r2SCAN+U shifted to the HSE06 gap predicts that triclinic ZnCoP2O7 (P-1) has a refractive index n (λ → ∞) of 1.72, an optical dielectric constant of 2.95, a refractive index n (λ = 589 nm) of 1.73, a Δn (long-wavelength limit) of 0.033, a birefringence Δn at 589 nm of 0.034 and a V-number of 65.

r²SCAN gives hexagonal PrPdSb (P6_3/mmc) a mean Bader atomic volume of praseodymium of 21.4 Å^3, a mean Bader atomic volume of palladium of 23.6 Å^3 and a mean Bader atomic volume of antimony of 29.6 Å^3.

r2SCAN+rVV10 predicts that monoclinic Li2SnSe3 (Cc) has a mean Bader atomic volume of lithium of 3.8 Å^3, a mean Bader atomic volume of tin of 21.2 Å^3 and a mean Bader atomic volume of selenium of 40.9 Å^3.

r²SCAN gives tetragonal CrPd14Al (P4/mmm) a mean atomic volume of 15 Å³/atom.

r²SCAN predicts that Ta6NbAl (Cmmm) has a L* of 81, an a* (CIELAB colour) of 0.00, a CIE b* of 8 and a C* of 8.

r²SCAN gives rhombohedral Zr6RhIn (R-3) a bare conduction-electron plasma energy E_p of 3.02 eV, a smallest principal Drude plasma energy ħω_p of 2.80 eV, a lowest plasmon frequency of 15.56 eV, a Q_LSP (−ε′/ε″) at 633 nm of 0.26, an opaque-surface solar absorptance α_sol of 38 % and a visible light transmittance of a 10 nm film of 21 %.

r²SCAN predicts that orthorhombic Ca2ScInO5 (Cmc2_1) has a density-of-states mass of conduction electrons of 0.42 m_e, an effective density of states for electrons at T = 300 K of 6.7e+18 cm⁻³, a CB1–CB2 separation of 0.90 eV, a m_h* of 2.5 m_e, a DOS effective mass m*_DOS (holes) of 7.3 m_e and an effective density of states for holes at T = 300 K of 4.9e+20 cm⁻³.

r²SCAN predicts that hexagonal ErCo3B2 (P6/mmm) has an absolute value of the nuclear quadrupole coupling constant of boron of 0.249 MHz and a B NQR frequency ν_NQR (highest line) of 0.125 MHz.

r²SCAN gives rhombohedral Fe3Sn2S2 (R-3m) an imaginary dielectric function ε_2 (interband only) at 3 eV of 12 and an imaginary dielectric function ε_2 (interband only) at 5 eV of 8.8.

GW (G0W0@r2SCAN) gives trigonal HfP2O6F2 (P-3m1) a calculated direct band gap of 8.43 eV, a QP renormalization factor Z_VBM of 0.80, a quasi-particle pole strength at the conduction band bottom of 0.84, a calculated E_gap with SO coupling of 8.40 eV and a calculated direct band gap with SOC of 8.40 eV.

r2SCAN+rVV10 gives C18H15IO2S (P21) an E_hull of 175 meV per atom, an atomization energy per atom of 5.07 eV per atom, a crystal density of 1.81 g cm⁻³ and an E_form (SOC) of -0.097 eV per atom.

r2SCAN+rVV10 gives the 121Sb Mössbauer parameters of orthorhombic Ca5Ga2Sb6 (Pbam) a ⟨δ⟩ relative to InSb of 0.65 mm/s.

HSE gives rhombohedral Tl2BaZnF6 (R-3) a calculated direct band gap of 5.40 eV, a calculated E_gap with SO coupling of 5.14 eV and a calculated direct band gap with SOC of 5.23 eV.

r2SCAN shifted to the HSE06 gap predicts that triclinic Cu2InRuO6 (P-1) has a calculated optical absorption onset relative to E_g of 0.40 eV, a direct absorption onset at α = 10 μm⁻¹ of 2.49 eV, a direct absorption coefficient at 589 nm of 0.00 per μm and an ideal solar cell efficiency for a 0.5 μm thick absorber with direct absorption only of 13.6 %.

r²SCAN predicts that monoclinic Ca2Zn2P3 (C2/m) has an electron band mass of 0.49 m_e.

r²SCAN predicts that YIrB4 (Pbam) has a bare conduction-electron plasma energy E_p of 3.17 eV, a smallest principal Drude plasma energy ħω_p of 2.40 eV, a lowest plasmon frequency of 20.81 eV, an opaque-surface solar absorptance α_sol of 56 %, a visible light transmittance of a 10 nm film of 39 % and a bandwidth of hyperbolic dispersion of 0.00 eV.